[hybrid DFT (HSE06)] CdIn₄P₄S in R3m: energy of formation = -0.41 eV/atom
[DFT (r2SCAN)] rock-salt barium oxide, spin-restricted: energy of formation = -2.76 eV/atom; vs experiment: BaO (NaCl type, Fm-3m): formation enthalpy = -553.5 kJ/mol, or -2.868 eV/atom (298 K)
[r2SCAN+rVV10] Tb5Se6 in C2/m: energy of formation = -2.16 eV/atom
[DFT (r2SCAN)] Be15AlSi16As32 in I-4: energy of formation = -0.28 eV/atom
[DFT (r2SCAN)] YAlN₂ (yttrium aluminum nitride) in Pna2₁: energy of formation = -1.61 eV/atom
[DFT (r2SCAN)] ordered Zr₀.₈Ti₀.₂N in I4/m: energy of formation = -1.90 eV/atom
[r2SCAN+rVV10] monoclinic lithium metavanadate: energy of formation = -2.56 eV/atom
[r2SCAN+D4] AuGeTe in Pbcn: energy of formation = -0.11 eV/atom
[DFT (r2SCAN)] Ag₈H (silver hydride) in Fm3̄m, spin-restricted: energy of formation = 0.09 eV/atom
[DFT (r2SCAN)] HfZrAu2Ga2 in P-6m2: energy of formation = -0.64 eV/atom
[r2SCAN+rVV10] Cu₄HfTe₄ (copper hafnium telluride) in I4̄2m: energy of formation = -0.33 eV/atom
[r2SCAN+U] Mn₂₁O₄₀ (manganese oxide) in P1: energy of formation = -1.79 eV/atom
[DFT (r2SCAN)] ordered Ga₀.₇₅Al₀.₂₅P in I4̄2m: energy of formation = -0.58 eV/atom
[r2SCAN+rVV10] MnTa₄C₂S₄ in R3̄m: energy of formation = -1.00 eV/atom
[DFT (r2SCAN)] MnFeSi₂ (manganese iron silicide) in P2₁: energy of formation = -0.29 eV/atom
[r2SCANh] BiGa₇Nb₈O₃₂ (bismuth gallium niobium oxide) in P1, spin-restricted: energy of formation = -2.51 eV/atom